DFT results

LDA+SOC run on TiTaAlC in P6_3mc (remark: doubtful: it includes the strain energy of another functional's geometry) finished: formation energy = -0.70 eV per atom
optB88-vdW run on Ti3NbCN3 in P4/mmm, at the lattice parameters of Ti3HfCN3 finished: calculated band gap = 0.00 eV
PET-MAD-S 1.6 (machine-learned potential) run on CdGe3C2 in P3m1, at 5 GPa finished: lowest optical phonon at the zone centre (negative if imaginary) = 69.74 cm⁻¹
HSE06 hybrid DFT run on Y2ZrC3 in I4/mmm finished: bulk modulus = 153 GPa
r²SCAN+D3(BJ)-ATM+SOC run on WTiSi3C5 in P3m1 finished: volume = 11.3 Å³ per atom
rev-vdW-DF2 run on SrSn5Te6 in C2/m finished: hole mass (harmonic mean over directions) = 0.122 m_e
HSE06 hybrid DFT run on ScNi4Ag in F-43m, on the lattice of NdNi4Ag finished: calculated band gap = 0.00 eV
r2SCAN meta-GGA run on LaEr2Ga in P4/mmm (remark: doubtful) finished: density of states within about 0.2 eV of the Fermi level = 1.803 states/eV per atom
DFT (PBEsol) run on YAu2Al2 in I4/mmm finished: lowest optical phonon at the zone centre (negative if imaginary) = 69.60 cm⁻¹, resistivity from phonons at 300 K (in the basal plane) = 15.43 μΩ cm, resistivity from phonons at 300 K (along c) = 21.42 μΩ cm, electron-phonon coupling constant λ = 0.537, electrons' mean free path at 300 K = 6.737 nm
r2SCAN meta-GGA run on CsKRbLaI6 in R3 finished: volume = 55.0 Å³ per atom
SOGGA run on PtTe5 in P2/m finished: volume = 27.5 Å³ per atom
PET-OMat-S (machine-learned potential) run on TiW2Ir in P4_2/mmc finished: formation energy = -0.28 eV per atom
mBEEF run on BaIn2 in Imma finished: density of states within about 0.2 eV of the Fermi level = 0.204 states/eV per atom
vdW-DF2 run on Nb3IrPt2 in P4/mmm finished: volume = 17.5 Å³ per atom
HSE06 hybrid DFT run on InAl4SbAs4 in R3m, biaxial ε∥ = +1%, (11-20) plane finished: strain normal to the (11-20) plane = -0.579 %
PET-MAD-S 1.6 (machine-learned potential) run on Rb2ZnGeSe4 in I-42m, biaxial ε∥ = -1%, (100) plane finished: volume = 28.0 Å³ per atom
r2SCAN meta-GGA run on TiMoNbIr in F-43m finished: volume = 15.6 Å³ per atom
PET-OMat-S (machine-learned potential) run on RuPSe in P2_1/c, biaxial ε∥ = +1.5%, (001) plane finished: volume = 17.0 Å³ per atom
r2SCAN meta-GGA run on SrIn2 in Imma finished: density of states within about 0.4 eV of the Fermi level = 0.348 states/eV per atom, resistivity times mean free path, ρλ (mean over directions) = 34.22 10⁻¹⁶ Ω m²
PBEsol+D3 run on Ag2GaBO4 in I-4, biaxial ε∥ = +1.5%, (001) plane finished: lowest optical phonon at the zone centre (negative if imaginary) = 49.40 cm⁻¹
rSCAN run on Hg2Sn2Bi3As in C2 (remark: doubtful: it includes the strain energy of another functional's geometry) finished: formation energy = 0.07 eV per atom
PET-OMat-S+D3(BJ) (machine-learned potential) run on gamma-InSe in R3m, biaxial ε∥ = -1.2%, (0001) plane finished: lowest optical phonon at the zone centre (negative if imaginary) = 27.51 cm⁻¹
PET-OMat-S (machine-learned potential) run on Cs3RbS2 in P-4m2, under 0.5 GPa pressure finished: lowest optical phonon at the zone centre (negative if imaginary) = 36.16 cm⁻¹
DFT (PBEsol) run on MnP-type NiSi in Pnma, +2.25% uniaxial strain along [010] finished: electron-phonon coupling constant λ = 0.186, electrons' mean free path at 300 K = 17.14 nm